At the MEAM (force field) level, NiFeMn₂ in Pmm2, no. 25 (at 6 GPa) shows a lowest optical phonon frequency at Γ (imaginary shown as negative) of 122.2 1/cm.
According to RPA@r²SCAN, Rh₂Ti₂SbAs in P4̄m2, no. 115 has a formation energy per atom of -0.88 eV per atom.
According to MACE-MPA-0 (machine-learned potential), HgZnC₄N₄Se₃S in P1, no. 1 (remark: doubtful: it relaxed to a cell whose proportions differ from the given one's by over 8%; without LO-TO splitting) has a top zone-centre optical mode of 2175 1/cm.
According to PBEsol+DMFT, MnPt2 in Immm (remark: not the ground state) has a maximum PM-phase persistent d-shell moment of 3.809 Bohr magnetons and a largest instantaneous d-electron local moment of 3.937 Bohr magnetons.
At the DFT (PBEsol) level, ordered Mg₀.₅Cd₀.₅S in I4̄2d, no. 122 (remark: without LO-TO splitting) shows a top zone-centre optical mode of 347 1/cm.
At the PET-OMat-S (machine-learned potential) level, WPdCo in Cmcm shows a formation energy per atom of -0.04 eV per atom.
At the PET-OMAD-S (machine-learned potential) level, SnInCu₂Pd₂ in I4mm, no. 107 ((110) biaxial strain, ε = -0.8%) shows a lowest optical phonon frequency at Γ (imaginary shown as negative) of 55.54 1/cm.
At the r²SCAN+D3(BJ) level, CaSrI₃Br in C2/m, no. 12 shows a hole eff. mass (directional harmonic avg.) of 0.917 m_e, a maximum phonon frequency at Γ (simulation cell) of 198.2 1/cm and an excess enthalpy over a mechanical mixture of P2/m SrCaI₄ and P2/m SrCaBr₄ of 2.525 meV per atom.
According to HSE06 hybrid DFT, Ga₂In₂Ba in I4/mmm, no. 139 ((110) biaxial strain, ε = +1.2%) has an average DOS within approximately ±0.2 eV of the Fermi level of 0.220 states/eV per atom, an energy relative to the unstrained structure of 2.181 meV per atom and an average in-plane normal stress (+ tensile, − compressive) of 1.065 GPa.
At the DFT-LDA level, AuSnSb2 in Cmmm shows a formation energy per atom of 0.02 eV per atom.
At the DFT (PBEsol) level, Al₃CuZn₂ in P3̄m1, no. 164 shows a calculated band-gap energy of 0.00 eV.
According to DFT-LDA, PtZrHfSe₆ in P3m1, no. 156 ((0001) biaxial strain, ε = -0.5%) has an average DOS within approximately ±0.2 eV of the Fermi level of 0.166 states/eV per atom, an energy relative to the unstrained structure of 0.598 meV per atom and an average in-plane normal stress (+ tensile, − compressive) of -0.805 GPa.
According to DFT-LDA, MgY3N in Pmmm has a formation energy per atom of -0.88 eV per atom.
At the MACE-MPA-0+D3(BJ) (machine-learned potential) level, Pt₃HfS₈ in P3̄m1, no. 164 ((0001) biaxial strain, ε_∥ = +3%, ε_⊥ = 0) shows a lowest optical phonon frequency at Γ (imaginary shown as negative) of 13.39 1/cm.
According to r²SCAN+D3(BJ), nitrogen oxychloride in P2₁/c, no. 14 (at 6 GPa) has a calculated E_g^dir of 1.908 eV.
According to vdW-DF-cx, infinite-layer CuSrO₂ (under +6.75% shear between [110] and [001]) has a lowest optical phonon frequency at Γ (imaginary shown as negative) of 134.7 1/cm.
According to HSEsol+SOC, AlZnRhIr in F4̄3m, no. 216 ((110) biaxial strain, ε = -1.6%) has an atomic volume of 12.7 A^3/atom.
At the MACE-MPA-0+D3(BJ) (machine-learned potential) level, ZnSr₂O₃ in Pnma, no. 62 shows a formation energy per atom of -2.53 eV per atom.
At the HSE06 hybrid DFT level, MgRaPH in P3m1, no. 156 ((0001) biaxial strain, ε = +1%) shows a calculated band-gap energy of 2.64 eV.
According to r²SCAN+D3(BJ), N₂Te₃O in Cc, no. 9 has a D_calc of 5.871 g/cc, an avg. NN distance r_NN of 1.962 Å, a lattice parameter along the a axis of 8.882 Å, a lattice parameter c of 6.915 Å, an angle β between the conventional lattice vectors a and c of 121.3 degrees and a mean first-shell distance at the Te site of 2.006 Å.
According to r2SCAN meta-GGA, Sc4GeSe2P in P2/m has an average DOS within approximately ±0.2 eV of the Fermi level of 0.264 states/eV per atom.
According to DFT (PBEsol), Na₂Rb₂SeTe in P4mm, no. 99 (remark: doubtful) has a hole eff. mass (directional harmonic avg.) of 1.028 m_e.
At the r²SCAN-L level, AuLiP₂ in C2/m, no. 12 shows a formation energy per atom of -0.37 eV per atom.
At the r2SCAN meta-GGA level, SbAlO₃ in R3m, no. 160 shows an atomic volume of 11.4 A^3/atom.